Calculated properties

DFT-r2SCAN gives Sc2WFe3 in P63/mmc a DOS(EF) of 0.86 per eV per atom.